Simulation summary

MACE-MPA-0+D3(BJ) (machine-learned potential) predicts that InGaS<sub>3</sub> (Cmc2<sub>1</sub>, #36) (-1% uniaxial strain along [100]) (remark: without LO-TO splitting) has a top zone-centre optical mode of 371 cm⁻¹.

PET-OMAD-S (machine-learned potential) predicts that InGa<sub>5</sub>Bi<sub>6</sub> (P3m1, #156) (-3% biaxial strain in the (0001) plane) (remark: without LO-TO splitting) has a top zone-centre optical mode of 181 cm⁻¹.

HISS gives ScGeIO<sub>6</sub> (P312, #149) (remark: without LO-TO splitting) a top zone-centre optical mode of 748 cm⁻¹.

PET-OMat-S (machine-learned potential) gives CdZn<sub>3</sub>O<sub>4</sub> (P-4m2, #115) (remark: without LO-TO splitting) a top zone-centre optical mode of 500 cm⁻¹.

PET-MAD-S 1.6 (machine-learned potential) gives MgGaTlSe<sub>2</sub>Te<sub>2</sub> (C2, #5) (remark: without LO-TO splitting) a top zone-centre optical mode of 265 cm⁻¹.

r²SCAN gives HfIrSb (F-43m, #216) (on the lattice of TiIrSb) (remark: without LO-TO splitting) a top zone-centre optical mode of 204 cm⁻¹.

B3LYP predicts that MgCd<sub>3</sub>Hg<sub>2</sub>S<sub>6</sub> (P3m1, #156) (remark: without LO-TO splitting) has a top zone-centre optical mode of 356 cm⁻¹.

PET-MAD-S 1.6 (machine-learned potential) gives K<sub>2</sub>NaCaF<sub>6</sub> (Fm-3m, #225) (at 6 GPa) (remark: without LO-TO splitting) a top zone-centre optical mode of 548 cm⁻¹.

GFN1-xTB (tight binding) gives W (Pm-3n) (+2.4% biaxial strain in the (110) plane, other dimensions held) (remark: without LO-TO splitting) a top zone-centre optical mode of 332 cm⁻¹.

GGA-PBEsol predicts that YFe2Ga2C (P4/mmm) (+3% biaxial strain in the (001) plane, other dimensions held) (remark: without LO-TO splitting) has a top zone-centre optical mode of 435 cm⁻¹.

GGA-PBEsol gives NiCu<sub>2</sub>Sn (Amm2, #38) (remark: without LO-TO splitting) a top zone-centre optical mode of 240 cm⁻¹.

PET-OMat-S (machine-learned potential) gives NbAu2Zn3 (P4/mmm) (remark: without LO-TO splitting) a top zone-centre optical mode of 204 cm⁻¹.

r2SCAN+D3(BJ)-ATM predicts that In<sub>3</sub>AlP<sub>3</sub>As (Amm2, #38) (-1.2% biaxial strain in the (010) plane) (remark: without LO-TO splitting) has a top zone-centre optical mode of 410 cm⁻¹.

r2SCAN+D3(BJ) gives NbReS<sub>3</sub>Se (P3m1, #156) (remark: without LO-TO splitting) a top zone-centre optical mode of 409 cm⁻¹.

r2SCAN+D3(BJ) predicts that HfPt2S6 (C2/m) (remark: without LO-TO splitting) has a top zone-centre optical mode of 354 cm⁻¹.

GGA-PBEsol gives Ga<sub>2</sub>Al<sub>2</sub>P<sub>3</sub>Bi (P3m1, #156) (remark: without LO-TO splitting) a top zone-centre optical mode of 421 cm⁻¹.

GGA-PBEsol gives NiRh4Al5 (P4/m) (remark: without LO-TO splitting) a top zone-centre optical mode of 381 cm⁻¹.

PET-OMat-S (machine-learned potential) predicts that NbCu3 (P4/nmm) (remark: without LO-TO splitting) has a top zone-centre optical mode of 241 cm⁻¹.

HSE06 predicts that ZrTi<sub>2</sub>GeO<sub>8</sub> (I-4, #82) (on the lattice of Hf2ZrGeO8) (remark: without LO-TO splitting) has a top zone-centre optical mode of 726 cm⁻¹.

GGA-PBEsol predicts that NaTl<sub>2</sub>AlF<sub>6</sub> (Fm-3m, #225) (remark: without LO-TO splitting) has a top zone-centre optical mode of 550 cm⁻¹.

MACE-MPA-0 (machine-learned potential) predicts that TaNb<sub>3</sub>AsBi<sub>3</sub> (Pmm2, #25) (+2.4% uniaxial strain along [010], other dimensions held) (remark: without LO-TO splitting) has a top zone-centre optical mode of 180 cm⁻¹.

r²SCAN predicts that LiSn<sub>2</sub>I<sub>5</sub> (C2, #5) (remark: without LO-TO splitting) has a top zone-centre optical mode of 219 cm⁻¹.

r²SCAN predicts that EuVNiAs<sub>2</sub> (I-4m2, #119) (remark: without LO-TO splitting) has a top zone-centre optical mode of 321 cm⁻¹.

HSE06 predicts that Ga4P2AsSb (P3m1) (remark: without LO-TO splitting) has a top zone-centre optical mode of 368 cm⁻¹.